Relaxed structures from a DFT study of Mo on Hf's site in a stack of monoclinic HfO2(010) between Mo(110) electrodes

They can include metastable forms and reference structures, such as a clean host or a free molecule. Learned potentials proposed many of the starting structures, and made any amorphous part.

A periodic cell (Hf55Mo76O112, net moment 2 μB), relaxed in HSE06:
243
Lattice="10.59 0 0 -1.6816 10.0883 0 0.6864 0.2743 29.7696" pbc="T T T"
Mo 3.654 1.613 0.021
Mo 6.481 2.222 0.007
Mo 6.809 7.628 0.05
Mo 9.133 2.869 0.073
Mo 1.246 3.572 0.071
Mo 1.679 8.889 0.113
Mo 9.005 0.203 0.193
Mo 6.684 4.997 0.179
Mo 1.374 6.324 0.162
Mo 4.957 0.575 2.15
Mo 7.602 1.227 2.176
Mo 2.462 2.576 2.211
Mo 5.161 3.255 2.162
Mo 7.916 3.952 2.18
Mo -0.033 4.583 2.212
Mo 2.73 5.285 2.169
Mo 5.4 5.928 2.186
Mo 8.156 6.675 2.22
Mo 0.247 7.243 2.216
Mo 3.023 7.972 2.163
Mo 5.705 8.642 2.183
Mo 8.435 9.336 2.216
Mo 0.542 9.979 2.191
Mo -0.204 1.907 2.251
Mo 8.864 0.226 4.42
Mo 0.994 0.903 4.396
Mo 3.702 1.582 4.374
Mo 6.421 2.259 4.373
Mo 9.109 2.916 4.409
Mo 1.247 3.594 4.395
Mo 3.951 4.267 4.369
Mo 6.661 4.948 4.397
Mo 9.375 5.596 4.424
Mo 1.497 6.261 4.381
Mo 4.219 6.957 4.379
Mo 6.935 7.626 4.375
Mo -0.95 8.307 4.441
Mo 1.765 8.968 4.357
Mo 4.471 9.645 4.399
Mo 2.963 7.933 6.524
Mo 4.95 0.538 6.564
Mo 7.651 1.244 6.58
Mo 10.354 1.895 6.62
Mo 2.524 2.598 6.568
Mo 5.201 3.256 6.585
Mo 7.906 3.931 6.622
Mo 0.021 4.606 6.599
Mo 2.719 5.273 6.561
Mo 5.465 5.96 6.592
Mo 0.291 7.31 6.589
Mo 5.688 8.631 6.625
Mo 8.407 9.308 6.63
Mo 0.554 10.011 6.607
Mo 8.127 6.604 6.676
Mo 4.023 7.022 8.624
Mo 1.139 0.88 8.684
Mo 6.346 2.243 8.661
Mo 9.178 2.844 8.71
Mo 1.389 3.516 8.713
Mo 9.513 5.589 8.722
Mo 1.792 8.936 8.689
Mo 4.528 9.683 8.74
Mo 8.772 0.184 8.766
Mo 3.817 1.662 8.83
Mo 3.929 4.346 8.768
Mo -0.921 8.285 8.757
Mo 6.437 5.016 8.868
Mo 1.408 6.16 8.9
Mo 7.025 7.616 8.867
O 3.497 8.524 10.229
O 6.807 3.492 10.345
O 9.396 4.204 10.339
O 0.413 9.205 10.314
O 9.068 1.47 10.48
O 6.743 6.25 10.621
O 3.571 1.469 10.818
O 1.456 6.467 10.936
Hf 5.089 7.398 11.189
Hf 0.017 2.664 11.273
Hf 5.22 2.571 11.375
Hf -0.293 7.414 11.354
Hf 2.671 4.951 11.586
Hf 7.912 4.755 11.706
Hf 2.102 9.764 11.702
Hf 7.433 9.925 11.764
O 5.512 0.778 12.283
O 0.232 0.868 12.283
O 4.425 5.895 12.309
O 9.645 5.866 12.414
O 1.332 3.575 12.601
O 6.01 8.543 12.642
O 9.26 3.424 12.84
O 3.966 3.495 12.805
O 6.595 3.493 12.838
O 0.717 8.497 12.813
O 8.642 8.511 12.78
O 3.311 8.493 12.953
O 8.111 0.855 13.204
O 7.13 5.902 13.243
O 2.867 0.805 13.265
O 1.945 5.848 13.373
Hf 0.151 4.878 13.884
Hf 5.387 4.885 13.893
Hf -0.565 9.879 13.855
Hf 4.682 9.855 13.858
Hf 2.765 2.568 14.296
Hf 8.028 2.591 14.322
Hf 7.287 7.623 14.293
Hf 2.002 7.627 14.351
O 6.292 1.526 14.937
O 1.006 1.556 14.901
O 0.151 6.616 14.949
O 5.442 6.647 14.928
O 8.695 9.021 15.329
O 1.527 3.956 15.419
O 4.173 3.97 15.353
O 9.475 3.978 15.353
O 3.412 9.036 15.424
O 6.06 9.012 15.39
O 6.81 3.981 15.456
O 0.744 9.024 15.454
O 3.659 1.564 15.842
O 8.955 1.553 15.825
O 8.12 6.599 15.827
O 2.827 6.616 15.915
Hf 0.119 2.592 16.459
Hf 5.422 2.57 16.486
Hf -0.694 7.642 16.479
Hf 4.602 7.64 16.503
Hf 2.837 4.838 16.916
Hf 8.13 4.846 16.908
Hf 2.039 9.903 16.932
Hf 7.308 9.886 16.883
O 10.718 0.846 17.547
O 5.441 0.853 17.59
O 4.611 5.87 17.55
O 9.893 5.883 17.55
O 1.411 3.467 17.942
O 9.351 3.448 18.014
O 4.061 3.464 18.041
O 6.709 3.457 17.959
O 0.611 8.503 17.96
O 5.888 8.508 17.951
O 8.527 8.505 18.012
O 3.295 8.541 18.093
O 2.783 0.85 18.427
O 8.02 0.812 18.398
O 7.243 5.885 18.426
O 1.97 5.885 18.451
Hf 5.492 4.846 19.075
Hf 0.203 4.858 19.07
Hf -0.635 9.896 19.063
Mo 4.695 9.88 19.072
Hf 2.782 2.586 19.515
Hf 8.069 2.574 19.486
Hf 1.952 7.64 19.523
Hf 7.228 7.63 19.499
O 6.324 1.485 20.148
O 1.033 1.55 20.136
O 0.191 6.602 20.147
O 5.486 6.588 20.16
O 9.503 3.973 20.52
O 8.655 9.007 20.518
O 6.864 3.934 20.619
O 1.572 3.978 20.633
O 4.221 3.972 20.567
O 0.713 9.019 20.636
O 3.368 9.035 20.553
O 5.993 9.02 20.619
O 8.987 1.538 20.982
O 3.672 1.563 21.049
O 8.123 6.582 21.018
O 2.831 6.6 21.055
Hf 0.148 2.602 21.656
Hf 5.448 2.57 21.664
Hf -0.722 7.633 21.663
Hf 4.581 7.633 21.673
Hf 8.15 4.835 22.095
Hf 2.88 4.852 22.129
Hf 2.009 9.885 22.098
Hf 7.293 9.891 22.074
O 10.747 0.828 22.698
O 9.914 5.864 22.712
O 5.446 0.847 22.762
O 4.637 5.872 22.757
O 6.754 3.448 23.135
O 9.388 3.43 23.141
O 1.474 3.482 23.145
O 0.551 8.516 23.154
O 3.197 8.505 23.238
O 5.837 8.5 23.173
O 8.484 8.487 23.174
O 4.118 3.462 23.267
O 8.098 0.797 23.609
O 2.869 0.794 23.678
O 2.013 5.896 23.687
O 7.284 5.878 23.666
Hf 0.22 4.879 24.24
Hf -0.699 9.902 24.25
Hf 5.544 4.83 24.295
Hf 4.604 9.899 24.278
Hf 2.859 2.558 24.699
Hf 8.18 2.551 24.669
Hf 1.865 7.662 24.724
Hf 7.196 7.655 24.698
O 1.095 1.594 25.192
O 0.118 6.642 25.276
O 6.447 1.496 25.391
O 5.434 6.586 25.372
O 9.546 3.987 25.585
O 8.546 9.05 25.655
O 6.951 3.886 25.793
O 3.262 9.035 25.779
O 1.644 3.916 25.926
O 4.327 4.024 25.853
O 0.584 8.988 25.891
O 5.894 8.979 25.908
O 9.251 1.484 26.119
O 3.911 1.653 26.245
O 2.728 6.633 26.328
O 8.023 6.673 26.299
Hf 4.468 7.644 26.822
Hf 0.359 2.548 26.917
Hf 9.745 7.685 26.88
Hf 5.708 2.574 27.006
Hf 2.984 4.847 27.226
Hf 8.312 4.825 27.176
Hf 6.984 10.066 27.257
Hf 1.573 10.152 27.268
O 1.522 1.02 27.637
O 10.043 5.832 27.66
O 9.376 3.272 27.948
O 7.191 1.307 27.958
O 4.545 5.983 28.093
O 6.688 4.085 28.308
O 8.514 9.088 28.351
O 4.954 0.308 28.451
Mo 10.056 6.035 29.632
Mo 5.02 9.983 29.59
Mo 1.721 1.288 29.66
Mo 4.557 4.487 29.704
Mo -0.303 8.556 29.716
Mo 4.999 7.291 29.751
